PET-OMat-S (machine-learned potential) gives alpha-Pt2Si (ε_[110] = -1%, uniaxial) a ΔE vs. the undeformed cell of 1.339 meV/atom and a σ (uniaxial, tension positive) of -2.876 GPa.
PET-OMat-S (machine-learned potential) gives PtAgCuAl (Pmmm, orthorhombic) (shear strain of +0.75% between the [010] and [100] directions) a ΔE vs. the undeformed cell of 0.227 meV/atom and a τ_shear of 0.634 GPa.
r2SCAN predicts that Bi2YInO6 (Pc) (+2.4% biaxial strain in the (001) plane, other dimensions held) has a ΔE vs. the undeformed cell of 12.68 meV/atom and an average in-plane normal stress (+ tensile, − compressive) of 5.788 GPa.
r2SCAN gives Ca4Sb2S (I-42d, tetragonal) ((001) biaxial strain, ε∥ = +1%, ε⊥ = 0) a ΔE vs. the undeformed cell of 1.758 meV/atom and an average in-plane normal stress (+ tensile, − compressive) of 1.039 GPa.
SevenNet-0 (machine-learned potential) gives Nb3V (Cmcm, orthorhombic) (ε_[001] = -2%, uniaxial) a ΔE vs. the undeformed cell of 1.793 meV/atom and a σ (uniaxial, tension positive) of -1.612 GPa.
PET-OMat-S (machine-learned potential) gives Ta3N5 (Cmcm) (+3% uniaxial strain along [001]) a ΔE vs. the undeformed cell of 10.26 meV/atom and a σ (uniaxial, tension positive) of 8.288 GPa.
PET-OMAD-S (machine-learned potential) predicts that Ca2Ta2O7 (Fd-3m, cubic) ((001) biaxial strain, ε∥ = +2%, ε⊥ = 0) has a ΔE vs. the undeformed cell of 11.05 meV/atom and an average in-plane normal stress (+ tensile, − compressive) of 6.635 GPa.
BEEF-vdW predicts that YSc4Ir5 (P4/mmm, tetragonal) ((001) biaxial strain, ε∥ = +2.4%, ε⊥ = 0) (remark: doubtful: the k-mesh, or the interpolation on it, may be too coarse) has a ΔE vs. the undeformed cell of 20.61 meV/atom and an average in-plane normal stress (+ tensile, − compressive) of 7.490 GPa.
EAM (force field) gives TiAu4 (I4/m, tetragonal) (ε_[110] = -3%, uniaxial) a ΔE vs. the undeformed cell of 2.689 meV/atom and a σ (uniaxial, tension positive) of -1.582 GPa.
PET-OMat-S+D3(BJ) (machine-learned potential) gives Hf3Br2Cl4 (P3m1) (-1.5% biaxial strain in the (0001) plane) a ΔE vs. the undeformed cell of 4.534 meV/atom and an average in-plane normal stress (+ tensile, − compressive) of -2.332 GPa.
PET-MAD-S 1.6+D3(BJ) (machine-learned potential) predicts that KO (Cmce) (+1.5% uniaxial strain along [100]) has a ΔE vs. the undeformed cell of 0.728 meV/atom and a σ (uniaxial, tension positive) of 0.858 GPa.
MACE-MPA-0 (machine-learned potential) predicts that L12 CrPd3 ((001) biaxial strain, ε = -0.8%) has a ΔE vs. the undeformed cell of 1.258 meV/atom and an average in-plane normal stress (+ tensile, − compressive) of -1.702 GPa.
PBEsol gives TiRh7 (Fm-3m, cubic) ((110) biaxial strain, ε = +1%) a ΔE vs. the undeformed cell of 4.966 meV/atom and an average in-plane normal stress (+ tensile, − compressive) of 5.699 GPa.
MEAM (force field) gives Pt2Mo-type VNi2 ((001) biaxial strain, ε = +1.2%) (remark: doubtful: it relaxed to a cell whose proportions differ from the given one's by over 8%) a ΔE vs. the undeformed cell of 3.993 meV/atom and an average in-plane normal stress (+ tensile, − compressive) of 4.328 GPa.
PET-OMat-S (machine-learned potential) gives NbV2P (Cmcm, orthorhombic) ((001) biaxial strain, ε = -3%) a ΔE vs. the undeformed cell of 28.45 meV/atom and an average in-plane normal stress (+ tensile, − compressive) of -11.41 GPa.
AM05 predicts that In4P2BiSb (Pmm2, orthorhombic) (under uniaxial strain of -1.5% in the [100] direction, other dimensions fixed) (remark: doubtful: the k-mesh, or the interpolation on it, may be too coarse) has a ΔE vs. the undeformed cell of 1.892 meV/atom and a σ (uniaxial, tension positive) of -1.272 GPa.